Within PBEsol, In2Ga2PAs3 [P3m1] (+1.2% uniaxial strain along [0001]) is found to have a lowest optical phonon at the zone centre (negative if imaginary) of 38.08 cm⁻¹.
Na2Li2BaP2 [R-3m] was studied in r²SCAN, where its density equals 2.748 g/cm³, its mean distance to the nearest neighbour equals 2.815 Å, its lattice constant a equals 4.527 Å, its lattice constant c equals 26.47 Å and its mean distance from the Ba site to its 14 nearest neighbours equals 3.470 Å.
Sc$_3$HfZr$_2$Ir$_6$ [C2/m] was studied in PET-MAD-S 1.6 (machine-learned potential), where its energy of formation equals -1.0 eV per atom.
Within r²SCAN, HfTaMg$_2$ [P4/mmm] is found to have a resistivity times mean free path, ρλ (in the basal plane) of 8.538 10⁻¹⁶ Ω m² and a resistivity times mean free path, ρλ (along c) of 16.09 10⁻¹⁶ Ω m².